Simulation summary

With CCSD(T)//ωB97X-D3(BJ), we obtain for the gas-phase dissociative ionization e⁻ + SnCl3(NSi2H6) → SnCl3 + NSi2H6⁺ (rearranged) + 2 e⁻ (remark: not checked against measurements) a thermochemical threshold at 0 K of 9.26 eV. With HSE06 ΔSCF, we obtain for a Si atom (bonded to 3 O at 1.65 to 1.70 Å and 1 Si at 2.36 Å; 1.3 Å from the defect's centre; 1.5 Å into the amorphous SiO2 from the interface) at an O vacancy (charge -2; 0.4 Å into the amorphous SiO2 from the interface) in a stack of SiO2/Si3N4 interface (remark: atoms' shifts narrowly missed their lab check; one small model of the interface; the carrier is trapped on other atoms nearby; the frozen core made Si's shifts 12% too large in test molecules) a change in the same atom's Si 2p binding energy on introducing the defect of -2.47 eV. With DFT (r2SCAN), we obtain for an O atom (bonded to 1 In and 2 Ga; 2.61 Å from the defect) at an O vacancy (charge +2; the missing O was bonded to 4 In; nearest metals In at 2.2 Å, In at 2.4 Å, In at 2.6 Å, In at 2.7 Å and In at 3.5 Å) in amorphous ternary oxide containing indium and gallium in a mole ratio of 2 to 1 (remark: such values missed their lab check; a learned potential made the glass) an electric quadrupole coupling constant C_Q of the O-17 nucleus of 4.21 MHz and an electric field gradient asymmetry parameter of 0.57. Calculations on NiCl adsorbed on Al/Ni-terminated NiAl(110) precovered with 7.5 CH3 per nm² (0.94 nm² cell) with RPBE//rev-vdW-DF2 (remark: the same calculation in rev-vdW-DF2 missed its lab check on clean surfaces; the layer rearranges into a lower form than its reference; an adsorbed state may be short-lived) yield an energy of formation from Ni(s), HCl(g) and H2(g) of 0.11 eV and a coverage-induced change in adsorption energy from the clean surface (positive if weaker) of 0.33 eV.